DFT results

Formula	Space group	Functional	Remark	Result
Zr2Mn3Fe	Ama2, No. 40	DFT (r2SCAN)	-	elastic constant (C11) 175 GPa; elastic constant (C12) 32.6 GPa; elastic constant (C13) 37.7 GPa; elastic constant (C22) 194 GPa; elastic constant (C23) 49.5 GPa; elastic constant (C33) 162 GPa
C20H24Mo2N2O8	P-1	r2SCAN+rVV10	-	elastic constant (C44) 8.8 GPa; elastic constant (C55) 15.9 GPa; elastic constant (C66) 12.8 GPa; elastic constant (C14) 4.5 GPa; elastic constant (C15) -4.4 GPa; elastic constant (C16) -6.9 GPa
Ti2N2F	I4/mmm, No. 139	DFT (r2SCAN)	-	elastic constant (C11) 487 GPa; elastic constant (C12) 123 GPa; elastic constant (C13) 76.8 GPa; elastic constant (C33) 481 GPa; elastic constant (C44) 61.1 GPa; elastic constant (C66) 187 GPa
Pt4AgZn5	P4/mmm, No. 123	DFT (r2SCAN)	-	elastic constant (C11) 282 GPa; elastic constant (C12) 91.6 GPa; elastic constant (C13) 139 GPa; elastic constant (C33) 190 GPa; elastic constant (C44) 70.7 GPa; elastic constant (C66) 54.4 GPa
Ba3Al(BO3)3	R-3, No. 148	DFT (r2SCAN)	-	elastic constant (C11) 151 GPa; elastic constant (C12) 58.5 GPa; elastic constant (C13) 62.3 GPa; elastic constant (C33) 218 GPa; elastic constant (C44) 49.7 GPa; elastic constant (C14) 1.7 GPa
Ca4RhGa3	Pmm2, No. 25	DFT (r2SCAN)	-	elastic constant (C44) 24.8 GPa; elastic constant (C55) 25.0 GPa; elastic constant (C66) 33.8 GPa
CaCoF4	I41/a, No. 88	r2SCAN+U	elastically unstable	elastic constant (C11) 126 GPa; elastic constant (C12) 66.4 GPa; elastic constant (C13) 34.4 GPa; elastic constant (C33) 115 GPa; elastic constant (C44) 17.4 GPa; elastic constant (C66) -54.9 GPa
Zr3NbS8	R-3m, No. 166	r2SCAN+rVV10	-	elastic constant (C11) 136 GPa; elastic constant (C12) 23.3 GPa; elastic constant (C13) 9.0 GPa; elastic constant (C33) 36.4 GPa; elastic constant (C44) 5.5 GPa; elastic constant (C14) 1.2 GPa
TaWO4	Cmmm	r2SCAN+U	-	elastic constant (C11) 509 GPa; elastic constant (C12) 24.0 GPa; elastic constant (C13) 235 GPa; elastic constant (C22) 437 GPa; elastic constant (C23) 129 GPa; elastic constant (C33) 428 GPa
YCuZn2	Cmcm, No. 63	DFT (r2SCAN)	-	elastic constant (C11) 137 GPa; elastic constant (C12) 68.1 GPa; elastic constant (C13) 82.1 GPa; elastic constant (C22) 127 GPa; elastic constant (C23) 56.2 GPa; elastic constant (C33) 124 GPa
KZnAs	P-6m2, No. 187	r2SCAN+rVV10	-	elastic constant (C11) 115 GPa; elastic constant (C12) 34.1 GPa; elastic constant (C13) 7.8 GPa; elastic constant (C33) 50.0 GPa; elastic constant (C44) 15.1 GPa
Y3Ru2Ga	P4/mmm, No. 123	DFT (r2SCAN)	-	elastic constant (C11) 175 GPa; elastic constant (C12) 64.5 GPa; elastic constant (C13) 65.4 GPa; elastic constant (C33) 139 GPa; elastic constant (C44) 43.6 GPa; elastic constant (C66) 46.1 GPa